Computed values

formula  space group  system  functional  remark  result
InAl7N8  Cm  Ta on the Al site, ordered-alloy cell, site 4b, N coordination number 4, mean interatomic distance to these N atoms 1.90 Å  DD-RSH-CAM  -  highest stable charge state 2 e; lowest stable charge state 0.00 e
Pb2ZrTiO6  R3m  W on the Zr site  DD-RSH-CAM  a further charge may be stable  highest stable charge state 2 e; lowest stable charge state 0.00 e
HfZrO4  P-1  Ge on the Hf site, ordered alloy  HSE  the carriers may be the host's own; a charge may not be stable  highest stable charge state 2 e
quartz (SiO2)  P3_221  Na on the Si site  HSE  a further charge may be stable  highest stable charge state 3 e; lowest stable charge state -3 e